Calculated properties

HISS gives the (111) surface of Hf2Ru6C (Fm-3m) (18.3 Å film) an electronic density of states near the Fermi level (within about 0.2 eV) of 0.599 states/eV per atom.
r2SCAN+SOC gives an orthorhombic AuCu2Zn(110) slab (Pmmm, orthorhombic) (film thickness 17.4 Å) an electronic density of states near the Fermi level (within about 0.2 eV) of 0.289 states/eV per atom.
GGA-PBEsol predicts that a tetragonal Ru3GeSi2(110) slab (P4/mmm, tetragonal) (film thickness 6.2 Å) has an electronic density of states near the Fermi level (within about 0.2 eV) of 0.670 states/eV per atom.
HSE06 gives a cubic CaScZnGa(110) slab (F-43m, cubic) (film thickness 4.9 Å) an electronic density of states near the Fermi level (within about 0.2 eV) of 0.525 states/eV per atom.
r2SCAN+rVV10 gives a tetragonal ZrNiSi(001) slab (P4/nmm, tetragonal) (film thickness 6.3 Å) an electronic density of states near the Fermi level (within about 0.2 eV) of 0.415 states/eV per atom.
HSE06 predicts that the (100) surface of HfRu2Si2 (I4/mmm) (4.0 Å film) has an electronic density of states near the Fermi level (within about 0.2 eV) of 0.632 states/eV per atom.
GGA-PBEsol gives a monoclinic Ag3Sn4(001) slab (C2/m, monoclinic) (film thickness 11.1 Å) an electronic density of states near the Fermi level (within about 0.2 eV) of 0.366 states/eV per atom.
LDA predicts that the (010) surface of ZrPt4Pd (Cmcm) (5.9 Å film) has an electronic density of states near the Fermi level (within about 0.2 eV) of 0.801 states/eV per atom.
HSE06 gives an orthorhombic Sc3Se2S(001) slab (Immm, orthorhombic) (film thickness 22.8 Å) an electronic density of states near the Fermi level (within about 0.2 eV) of 0.373 states/eV per atom.
HISS gives the (010) surface of MnFeB2 (Amm2) (4.3 Å film) an electronic density of states near the Fermi level (within about 0.2 eV) of 0.226 states/eV per atom, a spin polarization around the Fermi energy of 52.76 % and a largest on-site spin moment of 3.891 μB.
HSE06 predicts that the (100) surface of YZnRhGe2 (I-4m2) (6.0 Å film) (remark: doubtful) has an electronic density of states near the Fermi level (within about 0.2 eV) of 0.417 states/eV per atom.
r2SCAN+D3(BJ) gives a hexagonal Sr3IrN3(0001) slab (P6_3/m, hexagonal) (film thickness 13.1 Å) an electronic density of states near the Fermi level (within about 0.2 eV) of 0.808 states/eV per atom.
WC predicts that the (110) surface of ScZrPtPd (F-43m) (7.0 Å film) has an electronic density of states near the Fermi level (within about 0.2 eV) of 0.693 states/eV per atom.
GGA-PBEsol gives an orthorhombic AuAl(100) slab (Pnma, orthorhombic) (film thickness 6.2 Å) an electronic density of states near the Fermi level (within about 0.2 eV) of 0.321 states/eV per atom.
LDA predicts that Hf4IrAu (P4/mmm) has an electronic density of states near the Fermi level (within about 0.2 eV) of 0.533 states/eV per atom.
HSE06 predicts that the (11-20) surface of MgScPd4Sn2 (R-3m) (6.8 Å film) (remark: doubtful) has an electronic density of states near the Fermi level (within about 0.2 eV) of 0.409 states/eV per atom.
r²SCAN predicts that rhombohedral Ba3As (R-3m, rhombohedral) has an electronic density of states near the Fermi level (within about 0.2 eV) of 0.981 states/eV per atom and an average Fermi velocity of 2.197 10⁵ m/s.
BLYP predicts that a tetragonal HfPdCu(110) slab (I4mm, tetragonal) (film thickness 14.3 Å) (remark: doubtful) has an electronic density of states near the Fermi level (within about 0.2 eV) of 0.499 states/eV per atom.
HSE06 predicts that Ta4Cr (I4/m) has an electronic density of states near the Fermi level (within about 0.2 eV) of 0.817 states/eV per atom.
r²SCAN predicts that the (110) surface of Sc2RuIn (P4/mmm) (6.9 Å film) has an electronic density of states near the Fermi level (within about 0.2 eV) of 0.838 states/eV per atom.
HSE06+D3(BJ) gives monoclinic Ta2CrS5Se (Cm, monoclinic) an electronic density of states near the Fermi level (within about 0.2 eV) of 0.223 states/eV per atom, a spin polarization around the Fermi energy of -100 % and a largest on-site spin moment of 2.634 μB.
r²SCAN gives a tetragonal YCoRuGe2(100) slab (I-4m2, tetragonal) (film thickness 8.1 Å) an electronic density of states near the Fermi level (within about 0.2 eV) of 0.683 states/eV per atom.
vdW-DF-cx gives Co4Ni3 (Immm) an electronic density of states near the Fermi level (within about 0.2 eV) of 1.090 states/eV per atom, a spin polarization around the Fermi energy of -71.53 % and a largest on-site spin moment of 1.629 μB.
HSE06 gives a trigonal Cs2TcF6(11-20) slab (P-3m1, trigonal) (film thickness 9.3 Å) (remark: doubtful: the average over energy may be far from the value at the Fermi level itself, and can even change the other way) an electronic density of states near the Fermi level (within about 0.2 eV) of 0.611 states/eV per atom.
r²SCAN predicts that an orthorhombic Sr3Al2SnGe(100) slab (Imm2, orthorhombic) (film thickness 6.5 Å) has an electronic density of states near the Fermi level (within about 0.2 eV) of 0.595 states/eV per atom.
GGA-PBEsol gives an orthorhombic Ti5In(010) slab (Cmmm, orthorhombic) (film thickness 12.5 Å) an electronic density of states near the Fermi level (within about 0.2 eV) of 1.645 states/eV per atom.
GGA-PBEsol predicts that a (010) film of TiTaO4 (about 11 Å thick (on the ordered crystal's own axes), with S for the outermost O) has an electronic density of states near the Fermi level (within about 0.2 eV) of 0.414 states/eV per atom, a spin polarization around the Fermi energy of 84.94 % and a largest on-site spin moment of 0.593 μB.
r2SCAN+SOC gives Pt2PdSi4 (R-3m) an electronic density of states near the Fermi level (within about 0.2 eV) of 0.300 states/eV per atom.
r²SCAN predicts that a monoclinic CoCr2Se4(110) slab (C2/m, monoclinic) (film thickness 10.2 Å) has an electronic density of states near the Fermi level (within about 0.2 eV) of 0.361 states/eV per atom, a spin polarization around the Fermi energy of 68.42 % and a largest on-site spin moment of 3.123 μB.
r²SCAN predicts that a tetragonal AuAgIn(110) slab (I4mm, tetragonal) (film thickness 15.2 Å) has an electronic density of states near the Fermi level (within about 0.2 eV) of 0.284 states/eV per atom.
HISS predicts that the (11-20) surface of Zr3N2 (R3m) (6.4 Å film) has an electronic density of states near the Fermi level (within about 0.2 eV) of 0.598 states/eV per atom.
GGA-PBEsol gives an orthorhombic Ca2MgPd2(010) slab (Immm, orthorhombic) (film thickness 11.7 Å) an electronic density of states near the Fermi level (within about 0.2 eV) of 0.511 states/eV per atom.